Relaxed structures from a DFT study of Bi on In's site in InP (F-43m)

They can include metastable forms, forms that only their symmetry keeps from distorting, and reference structures, such as a clean host or a free molecule. Many lattices were held, and may come from another functional. Learned potentials proposed many of the starting structures, and made any amorphous part.

A supercell with the defect (1 Bi, 107 In and 108 P atoms, charge +2), relaxed in r2SCAN:
216
Lattice="0 0 17.7201 0 17.7203 0 -17.7203 0 0" pbc="T T T"
In -11.788 0 0
In -5.932 0.001 0
In -8.86 2.959 0
In -5.911 5.911 0.004
In 0 5.932 -0.001
In -14.761 8.86 0
In -8.86 8.86 0.001
In -2.959 8.86 0
In -11.81 11.81 0.005
In 0 11.788 0
In -8.86 14.761 0
In -2.997 2.997 0.052
In -14.724 14.724 0.056
P -16.207 1.508 1.513
P -10.33 1.478 1.479
P -4.453 1.478 1.478
P -13.292 4.428 1.486
P -7.386 4.434 1.475
P -1.478 4.453 1.477
P -16.242 7.389 1.479
P -10.338 7.382 1.477
P -4.434 7.386 1.475
P -13.286 10.333 1.476
P -7.382 10.338 1.477
P -1.478 10.331 1.479
P -16.241 13.265 1.48
P -10.333 13.286 1.476
P -4.428 13.292 1.486
P -13.264 16.241 1.479
P -7.389 16.242 1.479
P -1.507 16.209 1.511
In -8.86 0 2.959
In -2.994 0.051 2.994
In -11.802 2.953 2.953
In -5.926 2.967 2.967
In -0.053 2.994 2.995
In -14.767 5.917 2.953
In -8.86 5.91 2.957
In -2.967 5.926 2.967
In -11.809 8.859 2.957
In -5.91 8.86 2.957
In 0 8.86 2.959
In -14.752 11.793 2.969
In -8.859 11.809 2.957
In -2.953 11.803 2.953
In -17.665 14.725 2.996
In -11.793 14.751 2.969
In -5.917 14.767 2.953
In -14.723 17.664 2.997
P -13.291 1.485 4.429
P -7.386 1.475 4.433
P -16.235 4.428 4.429
P -10.337 4.431 4.431
P -4.433 4.433 4.433
P -13.289 7.382 4.431
P -7.384 7.384 4.431
P -1.475 7.386 4.433
P -16.244 10.333 4.434
P -10.335 10.335 4.431
P -4.43 10.337 4.431
P -13.287 13.287 4.434
P -7.382 13.289 4.431
P -1.485 13.292 4.428
P -10.333 16.244 4.434
P -4.428 16.235 4.428
P -1.478 1.477 4.453
P -16.241 16.241 4.456
In -5.909 0.003 5.909
In 0 -0.001 5.932
In -14.767 2.953 5.918
In -8.86 2.957 5.91
In -2.967 2.967 5.925
In -11.812 5.908 5.909
In -5.911 5.911 5.911
In -0.003 5.909 5.909
In -14.763 8.859 5.911
In -8.86 8.86 5.909
In -2.957 8.86 5.91
In -17.715 11.81 5.91
In -11.808 11.808 5.912
In -5.908 11.811 5.909
In -14.751 14.752 5.927
In -8.859 14.763 5.911
In -2.953 14.767 5.918
In -11.81 17.715 5.91
P -16.242 1.478 7.389
P -10.338 1.477 7.382
P -4.433 1.475 7.386
P -13.289 4.43 7.383
P -7.385 4.431 7.384
P -1.475 4.433 7.386
P -16.243 7.382 7.383
P -10.337 7.383 7.383
P -4.431 7.385 7.384
P -13.289 10.335 7.385
P -7.383 10.337 7.383
P -1.477 10.338 7.382
P -16.244 13.286 7.387
P -10.335 13.289 7.385
P -4.43 13.29 7.383
P -13.286 16.244 7.387
P -7.382 16.243 7.383
P -1.478 16.242 7.39
In -14.761 0 8.86
In -8.86 -0.001 8.86
In -2.959 0 8.86
In -11.81 2.957 8.86
In -5.911 2.957 8.859
In 0 2.959 8.86
In -14.763 5.91 8.86
In -8.86 5.909 8.86
In -2.957 5.911 8.859
In -11.811 8.86 8.86
In -5.909 8.86 8.86
In 0.002 8.86 8.86
In -14.763 11.81 8.861
In -8.86 11.811 8.86
In -2.957 11.81 8.86
In -11.809 14.763 8.861
In -5.91 14.763 8.86
In 0 14.761 8.86
P -13.287 1.475 10.334
P -7.383 1.478 10.337
P -1.479 1.479 10.331
P -16.245 4.433 10.334
P -10.336 4.431 10.335
P -4.432 4.432 10.336
P -13.29 7.384 10.336
P -7.384 7.384 10.336
P -1.478 7.383 10.337
P -16.243 10.338 10.338
P -10.337 10.337 10.337
P -4.431 10.336 10.335
P -13.289 13.289 10.338
P -7.384 13.289 10.336
P -1.475 13.287 10.334
P -16.242 16.242 10.331
P -10.338 16.243 10.338
P -4.434 16.245 10.334
In -11.811 0.003 11.811
In 0 0 11.788
In -14.753 2.967 11.795
In -8.861 2.957 11.81
In -2.954 2.954 11.8
In -17.716 5.911 11.809
In -11.81 5.911 11.809
In -5.909 5.909 11.811
In -14.763 8.86 11.81
In -8.86 8.86 11.812
In -2.957 8.861 11.81
In -11.811 11.811 11.812
In -5.911 11.809 11.809
In -0.003 11.811 11.811
In -14.767 14.767 11.803
In -8.86 14.763 11.81
In -2.968 14.753 11.794
In -5.911 17.716 11.81
P -16.243 1.478 13.267
P -10.334 1.475 13.287
P -4.43 1.488 13.29
P -13.288 4.432 13.288
P -7.384 4.432 13.288
P -1.488 4.431 13.289
P -16.245 7.386 13.287
P -10.336 7.385 13.289
P -4.432 7.384 13.288
P -13.289 10.337 13.29
P -7.385 10.336 13.289
P -1.475 10.334 13.287
P -16.235 13.292 13.292
P -10.337 13.29 13.29
P -4.433 13.287 13.287
P -13.292 16.235 13.292
P -7.386 16.245 13.287
P -1.478 16.242 13.267
In -14.727 0.052 14.726
In -17.668 2.998 14.723
In -0.053 14.725 14.725
In -2.997 17.668 14.723
In -8.86 0 14.761
In -11.795 2.967 14.753
In -5.919 2.954 14.766
In -14.753 5.926 14.753
In -8.861 5.911 14.763
In -2.954 5.92 14.766
In -11.81 8.86 14.763
In -5.911 8.861 14.763
In 0 8.86 14.761
In -14.767 11.803 14.767
In -8.86 11.81 14.763
In -2.967 11.794 14.753
In -11.803 14.767 14.767
In -5.926 14.753 14.753
P -13.267 1.477 16.242
P -7.389 1.479 16.241
P -1.517 1.516 16.203
P -10.334 4.433 16.245
P -4.43 4.43 16.232
P -16.242 4.453 16.242
P -13.287 7.386 16.245
P -7.383 7.383 16.242
P -1.479 7.39 16.241
P -16.242 10.331 16.242
P -10.338 10.338 16.243
P -4.434 10.334 16.245
P -13.291 13.292 16.235
P -7.386 13.287 16.245
P -1.478 13.266 16.242
P -16.209 16.207 16.213
P -10.33 16.242 16.242
P -4.453 16.243 16.242
Bi -0.002 0.004 17.716
In -14.726 2.995 17.668
In -11.811 5.909 17.717
In -5.909 11.811 17.717
In -2.994 14.726 17.668
